KTe2 [I4/mmm] by r2SCAN+rVV10 -> D_calc 4.36 g/cm3, energy above the convex hull of competing phases 48 meV per atom, E_coh 2.63 eV per atom, electronic DOS g(EF) 0.29 per eV per atom